Calculated properties

- InB3N4 (Cm), -1% biaxial strain in the (001) plane: MS1 theoretical smallest direct gap 0.778 eV
- NbPt2 (I4/mmm): optB86b-vdW density of states within about 0.2 eV of the Fermi level 0.486 states/eV per atom, mean Fermi velocity 4.637 10⁵ m/s
- ZnHfO3 (R3c), on the lattice of ZnTiO3: DFT (PBEsol) (remark: without LO-TO splitting) highest zone-center phonon frequency 832 cm-1
- CSi7 (I-42m): r2SCAN meta-GGA density 2.527 g/cm³, mean distance to the nearest neighbour 2.096 Å, lattice constant a 5.173 Å, lattice constant c 10.24 Å, mean distance from the C site to its 4 nearest neighbours 1.947 Å